First-principles data

| crystal | symmetry | case | method | remark | calculated bandgap energy [eV] | experimental value |
|---|---|---|---|---|---|---|
| Ga$_2$Al$_4$CrTi | No. 123 | - | PBEsol+DMFT | - | 0.00 | - |
| SrRuSi2 | P21/m | (100) surface, 9.0 Å film | r2SCAN+rVV10 | - | 0.00 | - |
| BiAu$_2$Sr$_2$ | - | (110) slab, around 14 Å in thickness, indices relative to the ordered structure's axes | HISS | - | 0.00 | - |
| Zn4SSePoTe | I-4 | - | M05-2X | - | 3.81 | - |
| (110) Al$_5$Co$_4$Fe surface | No. 123 | t$_{film}$ = 4.0 Å | DFT-HSE06 | - | 0.00 | - |
| HgTl | - | (110) film, about 11 Å thick | DFT-HSE06 | - | 0.00 | - |
| Zn$_6$Pt$_3$Sr$_2$ | - | (10$\bar{1}$0) slab, roughly 13 angstroms thick, using the ordered phase's crystallographic axes, outermost platinum atoms replaced by palladium | DFT-HSE06 | - | 0.00 | - |
| CdMgSSe | No. 26 | - | HISS | - | 3.29 | - |
| Sn$_3$Mg$_2$O$_8$ | No. 12 | - | evGW0@r2SCAN | - | 4.91 | - |
| SnCoU | No. 189 | - | DFT (LDA) | - | 0.00 | band gap = 0 eV (ZrNiAl type, a metal, no gap) |
| (110) Al$_3$Ag$_7$ surface | No. 25 | t$_{film}$ = 7.1 Å | DFT-PBEsol | - | 0.00 | - |
| FeRu2Co5Ni2 | Cm | - | DFT-PBEsol | - | 0.00 | - |
| Sc4C2SSe | P-6m2 | (11-20) surface, 6.9 Å film | HISS+SOC | - | 2.00 | - |
| (010) HPbOI surface | No. 62 | t$_{film}$ = 10.4 Å | vdW-DF-C09 | - | 2.75 | - |
| NaIBr$_3$ | No. 2 | - | GW (G0W0@r2SCAN) | - | 3.31 | - |
| (11$\bar{2}$0) AgScTe$_2$ surface | No. 164 | t$_{film}$ = 10.4 Å | DFT-HSE06 | - | 1.43 | - |
| YTi2Ga2 | I4/mmm | (100) surface, 8.0 Å film | DFT-HSE06 | - | 0.00 | - |
| BaCu2Si | P63/mmc | (11-20) surface, 10.3 Å film | DFT-HSE06 | - | 0.00 | - |
| Pt$_2$ZrSe$_4$Te$_2$ | No. 8 | isolated sheet, 1L nanosheet | optB88-vdW | doubtful: the gap is so narrow that the bands may be crossed or inverted | 0.07 | - |
| ThTlTe2Br | P21/m | (010) surface, 8.9 Å film | DFT-r2SCAN | - | 1.85 | - |
| SbAlTe$_3$ | No. 2 | - | N12-SX | - | 0.36 | - |
| ScYN$_2$ | No. 166 | - | DFT-r2SCAN | - | 0.41 | - |
| (100) CrB-type MnB surface | - | t$_{film}$ = 7.3 Å | DFT-r2SCAN | - | 0.00 | bulk MnB (Pnma): band gap = 0 eV (a metal, no gap) |
| ordered Na$_{0.5}$Li$_{0.5}$N$_3$ | No. 10 | - | DFT-r2SCAN | - | 4.29 | - |
| Ta2WC3 | I4/mmm | (001) surface, 19.8 Å film | HSE03 | - | 0.00 | - |
| (11$\bar{2}$0) AgCo surface | No. 156 | t$_{film}$ = 8.1 Å | HSE12 | - | 0.00 | - |
| Hf2CrRh | P4/mmm | (110) surface, 4.5 Å film | DFT-HSE06 | - | 0.00 | - |
| VTlK$_2$Se$_4$ | No. 121 | - | OFR2 | - | 1.39 | - |
| (010) Y$_2$Fe$_2$CSn$_2$ surface | No. 12 | t$_{film}$ = 8.1 Å | DFT-PBEsol | - | 0.00 | - |
| (010) Ga$_3$InPAs$_3$ surface | No. 1 | t$_{film}$ = 8.1 Å | DFT-HSE06 | - | 1.74 | - |
| (11$\bar{2}$0) Hg$_2$Cd$_2$SSe$_3$ surface | No. 156 | t$_{film}$ = 4.3 Å | DFT-r2SCAN | - | 2.08 | - |
| Ti3InS6 | R-3 | (11-20) surface, 8.7 Å film | rev-vdW-DF2 | - | 0.00 | - |